First-principles data

With r2SCAN+rVV10, we obtain for the reaction Si-CH3 + CH3OH → Si-OCH3 + CH4 of one molecule with one Si-CH3 bond in non-crystalline SiCN hydrogenated to 39 at.% H (cell formula Si36N22C28H54) (at one 1.87 Å bond picked for a low transition state, with the attacked Si bonded to 2 N and 2 C, and the leaving C to 3 H and 1 Si at angles of 109°, 110° and 114° to the bond, at the transition state) (remark: the glass is a bond-switching model) a Bader charge on the attacked Si atom of 2.90 e, a Bader charge on the leaving C atom of -0.61 e, a Bader effective charge of the O atom originating from the molecule of -1.31 e and a Bader charge on the transferred H atom of 0.60 e.
With r2SCAN-D4//PBE0-D3(BJ), we obtain for the gas-phase reaction Si3H8 + H2O → SiH2(SiH3)(OH) + SiH4 (remark: not checked against measurements) a ΔH_rxn at 298 K of -66.7 kJ mol⁻¹.